rev-vdW-DF2 predicts that the P_Al defect 2.5 Å beneath the Al/Sc-terminated (111) surface of Al3Sc (remark: this method missed its lab check on pure metals) has a substitution energy of P for Al (P referenced to gas-phase PH3 minus 3/2 H2, Al to solid Al) of -0.69 eV and a segregation energy relative to the equivalent site 4.9 Å below the surface (negative if this site is favored) of -0.30 eV.
r2SCAN predicts that an In atom (bonded to 6 O; 2.75 Å from the defect) at interstitial H (charge +1; as a hydroxyl; nearest metals Zn at 2.4 Å, In at 2.7 Å, In at 2.9 Å, In at 2.9 Å and In at 2.9 Å) in non-crystalline In–Ga–Zn oxide with [In]:[Ga]:[Zn] = 5:1:3 (remark: not checked against measurements; a learned potential made the glass; includes a lasting rearrangement of the glass; without the cell's charged background, about 0.2 eV higher per unit of positive charge; with the core hole its sign may differ) has an initial-state contribution to the In 1s binding energy shift from the average over In atoms in the defect-free film of -0.18 eV and a defect-induced initial-state shift in the In 1s binding energy of the same atom of 0.21 eV.